Task: estimate the RPBE on r2SCAN geometries result for one impact of a neutral 35 eV Ar atom on adsorbate-free amorphous Al2O3 (incident along the normal, aimed at a point 0.1 Å from the highest Al atom, on a line that passes 0.10 Å from Al 0.5 Å below the top and 1.69 Å from O at the top, slab at 0 K, at the moment of the greatest force on the projectile) (remark: not checked against measurements; one trajectory, not a mean; a learned potential made the glass).
Answer: PE vs. resting slab + distant projectile 18.37 eV

Q: What does rev-vdW-DF2//r2SCAN+rVV10 give for the reaction NH2* + H2S → SH* + NH3 (surface group's replacement) on amorphous Si2N2O with 1.7 NH2, 3.4 OH and 3.4 NH per nm² (1.18 nm² cell) (remark: not checked against measurements; its edge-sharing tetrahedra may be unusually reactive; one patch of a glass that a learned potential made; the by-product is still bonded)?
A: The energy of the adsorbed products relative to the separated reactants, prior to desorption is -0.13 eV and the gaseous product desorption energy is 0.11 eV.

Q: What does rev-vdW-DF2//r2SCAN+rVV10 give for the etch step (*As)(*Br)GaBr2 → the surface without it + GaBr3(g) (GaBr3 leaving; once the site has reacted with 3 Br2) on uncovered GaAs (110) crystal face (periodic slab with a lateral area of 1.35 nm²) (remark: not checked against measurements; no saddle was found)?
A: The activation energy is 1.01 eV.

Task: estimate the DD-PBE0 on HSE06 geometries result for Ir on In's site in bixbyite In2O3 in Ia-3 (charge +1, spin 1/2, on the In site with 6 O at a mean 2.18 Å, about Ci symmetry, nucleus: O with 1 Ir at 2.00 Å and 3 In at 2.22 to 2.29 Å, 2.0 Å from the atom with the most spin, mean of 2 alike).
Answer: Fermi contact hyperfine coupling a_iso of ¹⁷O -4.41 MHz, electron–nuclear dipolar coupling constant T for ¹⁷O (A∥ = A_iso + 2T) -10.3 MHz, quadrupolar coupling constant χ of oxygen-17 -4.11 MHz and site spin magnetisation (Voronoi-cell integration) 0.061 electrons

Task: estimate the harmonic transition-state theory on RPBE//rev-vdW-DF2 result for H elimination from adsorbed SiH4 to adsorbed SiH3 on Si-terminated PtSi(011) (lattice axes b < a < c) carrying 15.8 preadsorbed Si/nm² (simulation cell of 1.58 nm² in the surface plane) (remark: the surface itself rearranges; the layer rearranges into a lower form than its reference; an adsorbed state may be short-lived; the search may have missed a lower arrangement of the layer).
Answer: log10 of the reverse rate constant in s⁻¹ at 300 °C, per site at unit coverages -2.0

Task: estimate the harmonic transition-state theory on RPBE//rev-vdW-DF2 result for SiClN(C(CH3)(NCH(CH3)2))(CH(CH3)2)* → SiN(C(CH3)(NCH(CH3)2))(CH(CH3)2)* + Cl* on Ni/Si-terminated NiSi(010) (axes b < a < c) (remark: may include a sideways shift of the top layer, which this method favours).
Answer: log10 of the rate constant of the forward reaction in s⁻¹ at 200 °C 5.9, log10 of the rate constant of the forward reaction in s⁻¹ at 300 °C 7.1 and log10 of the rate constant of the forward reaction in s⁻¹ at 400 °C 7.9

Task: estimate the r2SCAN with HSE06 band edges result for a Ba atom occupying a B lattice site (Ba(B)) in Al7BN8 in Cm (chemically ordered alloy, growth conditions giving the lowest formation energy, Δμ(Ba) = -1.12 eV, Δμ(B) = -1.72 eV with respect to elemental Ba and B) (remark: the host itself is unstable; the chemical potentials are unsure; the defect may not keep this charge in a larger cell; an unsure finite-size correction; not checked against measurements).
Answer: formation energy in the +3 charge state with the Fermi level at the valence band maximum 2.25 eV

Task: estimate the HSE06 on r2SCAN geometries result for an extra Rh atom in amorphous Ta2O5 (Fermi level at mid-gap) (remark: not checked against measurements; a learned potential made the glass).
Answer: equilibrium charge state 3 e

Task: estimate the harmonic transition-state theory on rev-vdW-DF2 result for the dissociation of adsorbed Cp2MoH2 into adsorbed CpMoH2 and Cp on the Mo(110) surface bearing 11.4 H per square nanometre (simulation cell of 1.75 nm² in the surface plane) (remark: this method missed its lab check on clean surfaces' barriers; an adsorbate's ring lies on the surface, and has nearly left its metal; an adsorbed state may be short-lived; may be too fast, as any rise to the separated fragments isn't counted).
Answer: log10 of the rate constant of the forward reaction in s⁻¹ at 200 °C 10.3, log10 of the rate constant of the forward reaction in s⁻¹ at 300 °C 10.7 and log10 of the rate constant of the forward reaction in s⁻¹ at 400 °C 11.0

Task: estimate the DFT-r2SCAN result for an O atom (bonded to 2 In and 1 Ga; 3.14 Å from the defect) at interstitial H (charge -1; as a hydroxyl; nearest metals Ga at 2.6 Å, Ga at 2.6 Å, Ga at 2.8 Å, Ga at 2.8 Å and In at 3.0 Å) in non-crystalline In-Ga oxide of metal composition In:Ga = 1:5 (remark: not checked against measurements; a learned potential made the glass; the structure isn't a minimum in HSE06; metals trap two of the electrons, and in HSE06 such forms are almost never as stable as charge +1; includes a lasting rearrangement of the glass; without the cell's charged background, about 0.2 eV higher per unit of positive charge; with the core hole its sign may differ).
Answer: O 1s binding energy shift without final-state effects, relative to the O average in the defect-free film 0.13 eV and O 1s BE shift (initial state only, same atom, defective minus pristine) 0.13 eV

Q: What does DFT-r2SCAN give for a Zn vacancy with added 2 H near the interface of amorphous Al2O3 on ZnO(11-20) (2.3 Å deep in ZnO, measured from interface 1) (remark: one site in one model; one charge is only metastable; the same calculation in HSE06 missed its lab check)?
A: The Et − Ev (+2/0), ZnO is -0.18 eV and the Et − Ev (+1/0), ZnO is -0.44 eV.

Q: What does DFT-r2SCAN give for Mn at the coincidence interface of Ru(0001) with bcc Ta(110) (substituting on the most open Ru site, one solute atom per 0.76 nm², matched at 6:5 surface cells, rotated by 19.5°, Ta strained by 0.2% and -1.8%) (remark: not checked against measurements; an idealized interface, with no sites tried inside the Ta)?
A: The ΔE_seg (bulk Ru substitutional reference, negative = exothermic segregation) is -0.03 eV.

Task: estimate the r2SCAN+rVV10 result for layered hexagonal (held flat) GaN with Be on 8.33% of the cation sites and Si on 8.33% of the cation sites (stress-free, one quasi-random Ga40Be4Si4N48 cell) (remark: not checked against measurements).
Answer: a lattice parameter 3.235 Å and cell length c 4.705 Å

Task: estimate the DFT-r2SCAN result for interstitial He (He(i)) in zirconium disilicide (ZrSi2) in Cmcm (energetically preferred site, He with 5 neighboring Si) (remark: rough, from a coarse k-mesh).
Answer: trace of the relaxation volume tensor 7.8 Å³

Task: estimate the DFT-r2SCAN result for an O atom (bonded to 1 In and 2 Ga; 2.66 Å from the defect) at an O vacancy holding two H (charge 0; as two H on metals; the missing O was bonded to 3 In; nearest metals In at 1.9 Å, In at 2.1 Å, In at 2.3 Å, In at 3.1 Å and Ga at 3.4 Å) in In-Ga-Zn oxide (amorphous, 2:1:1 metal atomic ratio) (remark: such values missed their lab check; a learned potential made the glass).
Answer: ¹⁷O C_Q 4.00 MHz and EFG asymmetry parameter η 0.39

Task: estimate the HSE06 on r2SCAN geometries result for an O atom (bonded to 1 Ga and 2 Zn; 3.50 Å from the defect) at an O vacancy (charge +2; the missing O was bonded to 2 In and 1 Zn; nearest metals In at 2.2 Å, In at 2.3 Å, Zn at 2.5 Å, Zn at 2.9 Å and Ga at 3.5 Å) in amorphous In-Ga-Zn oxide (In:Ga:Zn = 2:1:2) (remark: such values missed their lab check; a learned potential made the glass).
Answer: ¹⁷O C_Q 4.34 MHz